ScIn2Se2 [R-3m]
functional: r²SCAN+rVV10
theoretical density: 5.62 g/cm³
atomization energy per atom: 3.99 eV per atom
total density of states (TDOS) at E_F: 0.198 per eV per atom

cesium sodium beryllium chloride (CsNaBe₂Cl₆) [C2/c]
functional: r²SCAN+rVV10
theoretical density: 2.61 g/cm³
signed distance to the hull of all other phases (positive above): 38 meV/atom
atomization energy per atom: 3.69 eV per atom

Ta₃TeSe₅ [P3m1]
functional: r²SCAN+rVV10
theoretical density: 8.50 g/cm³
atomization energy per atom: 5.40 eV per atom

Na-Mg-Bi compound NaMgBi [P4/nmm]
functional: r²SCAN+rVV10
theoretical density: 4.99 g/cm³
signed distance to the hull of all other phases (positive above): -96 meV/atom
atomization energy per atom: 2.35 eV per atom

In-Sn compound In₄Sn [R3̄m]
functional: r²SCAN+rVV10
theoretical density: 7.38 g/cm³
atomization energy per atom: 2.76 eV per atom
total density of states (TDOS) at E_F: 0.45 per eV per atom

TlSr2CaCu2O7 [P4/mmm]
functional: r²SCAN+rVV10
theoretical density: 6.54 g/cm³
signed distance to the hull of all other phases (positive above): 5 meV/atom
atomization energy per atom: 4.76 eV per atom
total density of states (TDOS) at E_F: 0.14 per eV per atom

CsPbCl₂F [P4/mmm]
functional: r2SCAN
theoretical density: 4.50 g/cm³
signed distance to the hull of all other phases (positive above): 47 meV/atom

Ti2N2IBr [P21/m]
functional: r²SCAN+D4
theoretical density: 4.58 g/cm³
signed distance to the hull of all other phases (positive above): 5 meV/atom

sodium lutetium fluoride (Na₃LuF₆) [Pm]
functional: r²SCAN+rVV10
theoretical density: 4.44 g/cm³
atomization energy per atom: 4.84 eV per atom

Na-Ag compound NaAg₂ [Fd3̄m]
functional: r2SCAN
theoretical density: 6.39 g/cm³
signed distance to the hull of all other phases (positive above): -43 meV/atom
atomization energy per atom: 2.35 eV per atom
total density of states (TDOS) at E_F: 0.27 per eV per atom

thortveitite-type cadmium pyroarsenate
functional: r2SCAN
theoretical density: 5.34 g/cm³
signed distance to the hull of all other phases (positive above): 0 meV/atom
atomization energy per atom: 3.94 eV per atom

CrB-type NbB [Cmcm]
functional: r2SCAN
theoretical density: 7.54 g/cm³
signed distance to the hull of all other phases (positive above): -49 meV/atom
atomization energy per atom: 7.14 eV per atom
total density of states (TDOS) at E_F: 0.23 per eV per atom
lab value: density = 7.6 g/cm³ (orthorhombic, theoretical density)

Y₆C₂I₇ [C2/m]
functional: r²SCAN+rVV10
theoretical density: 5.46 g/cm³
signed distance to the hull of all other phases (positive above): -9 meV/atom
atomization energy per atom: 4.75 eV per atom
total density of states (TDOS) at E_F: 0.26 per eV per atom

CaHf(BO₃)₂ [R3̄]
functional: PBEsol
theoretical density: 5.00 g/cm³

Cs₃As₂Cl₉ [P3̄m1]
functional: r²SCAN+rVV10
theoretical density: 3.49 g/cm³
signed distance to the hull of all other phases (positive above): -53 meV/atom
atomization energy per atom: 3.05 eV per atom

sodium scandium bromide (Na₃ScBr₆) [P3̄1c]
functional: r2SCAN
theoretical density: 3.29 g/cm³
signed distance to the hull of all other phases (positive above): 6 meV/atom
atomization energy per atom: 3.39 eV per atom

barium mercury bromide (Ba₂HgBr₆) [Fm3̄m]
functional: r2SCAN
theoretical density: 5.42 g/cm³
signed distance to the hull of all other phases (positive above): 168 meV/atom
atomization energy per atom: 3.11 eV per atom

RbMg₂As₂H [P3m1]
functional: r2SCAN
theoretical density: 3.19 g/cm³

Hg₃As₂O₂F₈ [P1̄]
functional: r²SCAN+rVV10
theoretical density: 7.10 g/cm³
signed distance to the hull of all other phases (positive above): 17 meV/atom
atomization energy per atom: 3.17 eV per atom

NOClF₄ [I4cm]
functional: r²SCAN+D4
theoretical density: 2.40 g/cm³
signed distance to the hull of all other phases (positive above): -36 meV/atom

sodium thallium sulfide (NaTlS) [P4/nmm]
functional: r²SCAN+rVV10
theoretical density: 5.79 g/cm³
signed distance to the hull of all other phases (positive above): 59 meV/atom
atomization energy per atom: 2.97 eV per atom

tetragonal bismuth chloride oxide [P4/nmm]
functional: r²SCAN+D3
theoretical density: 7.75 g/cm³
lab value: density = 7.72 g/cm³ (tetragonal, 298 K)

magnesium fluoride [I4/m]
functional: r²SCAN+rVV10
theoretical density: 2.60 g/cm³
signed distance to the hull of all other phases (positive above): 79 meV/atom
atomization energy per atom: 4.99 eV per atom
lab value: MgF2 (P42/mnm): cohesive energy = 352 kcal/mol, or 5.088 eV per atom; MgF2 (sellaite, P42/mnm): density = 3.148 g/cm³

half-Heusler zirconium nickel tin
functional: r2SCAN
theoretical density: 7.81 g/cm³
atomization energy per atom: 5.29 eV per atom
lab value: density = 7.81 g/cm³ (MgAgAs type, X-ray density, X-ray powder diffraction)